Simulation summary

formula  space group  case  method  remark  surface energy [J/m2]
hexagonal Mg3BN3(0001) surface  P6_3/m, hexagonal  8.9 Å thick film  PET-OMat-S (machine-learned potential)  -  0.63
tetragonal Pb5S4Se(001) surface  I4/m, tetragonal  11.9 Å thick film  PET-MAD-S 1.6 (machine-learned potential)  -  0.16
rhombohedral SrGe2(11-20) surface  R-3m, rhombohedral  6.2 Å thick film  LDA  doubtful: it includes the strain energy of another functional's geometry  0.73
orthorhombic IrPTe(100) surface  Pmn2_1, orthorhombic  9.6 Å thick film  HSE06  doubtful: it includes the strain energy of another functional's geometry  1.50
tetragonal RuNbO4(110) surface  I4_1md, tetragonal  4.8 Å thick film  SevenNet-l3i5 (machine-learned potential)  -  0.98
tetragonal SrCo2Ga2(100) surface  P4/nmm, tetragonal  8.3 Å thick film  optB88-vdW  doubtful: it includes the strain energy of another functional's geometry  1.32
rhombohedral ScMoO2(10-10) surface  R-3m, rhombohedral  3.5 Å thick film  rMS-RPBEl  doubtful: it includes the strain energy of another functional's geometry  1.26
tetragonal RhAu4(101) surface  I4/m, tetragonal  10.2 Å thick film  PET-OMat-S (machine-learned potential)  -  1.13
hexagonal BaMn3As3(0001) surface  P6_3/m, hexagonal  4.1 Å thick film  r²SCAN  doubtful  0.58
γ-MoNi3(001) surface  -  4.4 Å thick film  r²SCAN  -  2.29
monoclinic Ni3Te2Se4(010) surface  C2/m, monoclinic  5.5 Å thick film  r²SCAN  -  0.59
tetragonal Sr2Ca2Mg(110) surface  I4/mmm, tetragonal  11.7 Å thick film  r2SCAN+SOC  -  0.46
monoclinic ZrAg5(100) surface  C2/m, monoclinic  13.1 Å thick film  HSE06  doubtful: it includes the strain energy of another functional's geometry  1.08
SrIrCoB2  I-4m2  (100) surface, 5.6 Å film  LDA  doubtful: it includes the strain energy of another functional's geometry  2.23
tetragonal TaGa2Al(100) surface  I4/mmm, tetragonal  15.2 Å thick film  GGA-PBEsol  -  1.77
tetragonal BaRh4Sn6(001) surface  I-42m, tetragonal  4.8 Å thick film  r2SCAN+SOC  doubtful: it includes the strain energy of another functional's geometry  1.02